A defect pair of Zr replacing Hf and C replacing O in polar orthorhombic hafnium oxide (Pca21) (charge -1, spin 1/2, on the O site with 4 Hf at a mean 2.18 Å, about C1 symmetry, nucleus: Hf with 7 O at 2.04 to 2.25 Å, 4.22 Å from the atom with the most spin) was studied in PBEsol on HSE06 geometries (remark: this charge is never the stable one; the electron may be partly the host's own), where its atomic spin population (Voronoi partitioning) equals 0.006 electrons.